DFT results

compound & space group & functional & formation enthalpy [eV per atom] \\
\hline
NbFe$_{2}$Co$_{8}$ & #12 & DFT (PBEsol) & -0.01 \\